## α-quartz GeO2, Al_Ge-N_O pair, charge 0, spin 1, about C1 symmetry, nucleus: O with 2 Ge at 1.75 Å, 3.18 Å from the atom with the most spin
DD-PBE0 on HSE06 geometries results
isotropic part of the ¹⁷O hyperfine tensor: -2.56 MHz
uniaxial hyperfine constant b of the oxygen-17 nucleus (A∥ = a + 2b): -0.88 MHz
quadrupolar coupling constant χ of oxygen-17: -7.40 MHz
atomic spin population (Voronoi partitioning): 0.009 electrons

## wet-etch reaction in which liquid water breaks the Si-Si bond of silicon modeled as a Si(SiH3)(OH)2-SiH3 cluster, associative pathway in pure water, 6 extra explicit H2O
ωB97M-V/C-PCM//B3LYP-D4 results
remark: this method missed its lab check; the change with temperature is unreliable
base-10 logarithm of the per-bond Eyring rate (s⁻¹) in neat water at 80 °C: -1.6
base-10 logarithm of the per-bond Eyring rate (s⁻¹) in neat water at 160 °C: -0.8